DFT results

At the transition-state theory on rev-vdW-DF2//r²SCAN+rVV10 level, the etch step (*O)3Si(NH2) + HF(g) + H2O(g) → (*O)3SiF + H2O(g) + NH3(g) (HF replacing NH2, with H2O as the proton's relay) on α-cristobalite SiO2(101) surface with 4.9 single silanols/nm² (supercell cross-section 1.63 nm²) (remark: r2SCAN+rVV10 missed its lab check on barriers; a higher saddle may lie on the way; a proton is already shared or passed in the adsorbed state; other bonds change too; the products lie above the transition state) shows a common logarithm of the rate coefficient in s⁻¹ for crossing the barrier from the adsorbed state at 25 °C of -0.3, a common logarithm of the rate coefficient in s⁻¹ for crossing the barrier from the adsorbed state at 250 °C of 5.1 and a common logarithm of the rate coefficient in s⁻¹ for crossing the barrier from the adsorbed state at 600 °C of 7.9.
According to transition-state theory on HSE06-D3(BJ)//r²SCAN+rVV10, the etch step (*Si)2(*SiH)SiH + HCl(g) → (*Si)2SiHCl + *SiH2 (HCl breaking the Si-Si dimer bond; biaxially strained by +2%) on Si(100)-2×1 with the dangling bond of every dimer atom saturated by one H (supercell cross-section 1.23 nm²) (remark: r2SCAN+rVV10 missed its lab check on barriers) has a common logarithm of the rate coefficient in s⁻¹ for crossing the barrier from the adsorbed state at 25 °C of -12.6 and a common logarithm of the rate coefficient in s⁻¹ for crossing the barrier from the adsorbed state at 250 °C of -2.1.